GdRbO<sub>2</sub> in R-3m by DD-RSH-CAM → calculated width of the largest electronic gap close to E<sub>F</sub> 6.061 eV, calculated ε(lowest unoccupied) − ε(highest occupied) 6.061 eV, highest spin magnetic moment among all atomic sites 6.996 Bohr magnetons
LaCs<sub>3</sub>I<sub>6</sub> in P4<sub>2</sub>/m, Br replacing I (5-fold site), 1-in-24 replacement by DFT-HSE06 → calculated width of the largest electronic gap close to E<sub>F</sub> 4.377 eV, calculated ε(lowest unoccupied) − ε(highest occupied) 4.377 eV
scheelite-type ZrSiO<sub>4</sub>, S replacing O, 1-in-16 replacement by DSH → calculated width of the largest electronic gap close to E<sub>F</sub> 5.320 eV, calculated ε(lowest unoccupied) − ε(highest occupied) 5.320 eV; vs experimental value: undoped ZrSiO4 (phase not stated): band gap 6.5 eV
TiS<sub>2</sub>, Nb replacing Ti in a sheet, 1-in-12 replacement by DFT-HSE06 → calculated width of the largest electronic gap close to E<sub>F</sub> 0.388 eV, calculated ε(lowest unoccupied) − ε(highest occupied) 0.000 eV
ordered Hg<sub>0.5</sub>Zn<sub>0.5</sub>S<sub>0.5</sub>Te<sub>0.5</sub> in P-4m2 by PBEsol0 → calculated width of the largest electronic gap close to E<sub>F</sub> 1.288 eV, calculated ε(lowest unoccupied) − ε(highest occupied) 1.288 eV
TlCuPSe3 in P21/c, In substituting for Tl, 1 in 8 by DD-PBE0 → calculated width of the largest electronic gap close to E<sub>F</sub> 2.264 eV, calculated ε(lowest unoccupied) − ε(highest occupied) 2.264 eV
InK<sub>6</sub>Te<sub>4</sub>Cl in P6<sub>3</sub>mc by r²SCAN+D3(BJ)-ATM → calculated width of the largest electronic gap close to E<sub>F</sub> 2.530 eV, calculated ε(lowest unoccupied) − ε(highest occupied) 2.530 eV
orthorhombic ZnSiN2 in Pna21, In substituting for Si, 1 in 8 by DFT-HSE06 (remark: doubtful: the cell isn't fully relaxed) → calculated width of the largest electronic gap close to E<sub>F</sub> 3.293 eV, calculated ε(lowest unoccupied) − ε(highest occupied) 0.478 eV, total spin magnetic moment of the cell 1 Bohr magnetons, highest spin magnetic moment among all atomic sites 0.347 Bohr magnetons